Calculated properties

CCSD(T)//ωB97X-D3(BJ) run on gas-phase dissociative ionization e⁻ + BF3(PMe3) → BF2(PMe3) + F⁺ + 2 e⁻ (remark: not checked against measurements) finished: 0 K thermochemical threshold energy = 24.31 eV
PBEsol on r2SCAN geometries run on TiN (titanium nitride) in Fm-3m, Sn diffusing by the vacancy mechanism, occupying the N lattice site, associated with a missing N atom (remark: not checked against measurements) finished: solute–vacancy binding energy (positive = attractive) = 0.25 eV
DD-r2SCAN run on antiferrodistortive STO, Cd-on-Ti substitution (Cd_{Ti}), μ_tot(q = 0) = 0 μB, μ_tot(q = -1) = 1 μB (remark: one charge is never the lowest (negative U); depends on the cell's size; may include a distortion of the host itself; from an extrapolated curve; such values missed their lab check) finished: lattice relaxation energy in charge state 0, starting from the relaxed structure of charge state -1 = 2.82 eV, Huang–Rhys factor in charge state 0, starting from the geometry of charge state -1 = 65, lattice relaxation energy in charge state -1, starting from the relaxed structure of charge state 0 = 3.90 eV, Huang–Rhys factor in charge state -1, starting from the geometry of charge state 0 = 170
optB88-vdW//rev-vdW-DF2 run on decomposition of adsorbed tetramethylethylenediamine into CH3N(CH3)CH2CHN(CH3)CH3* and H* on Co/Si-terminated CoSi2(110), tmeda: tetramethylethylenediamine (remark: not checked against measurements) finished: reaction energy with each species adsorbed separately = -0.26 eV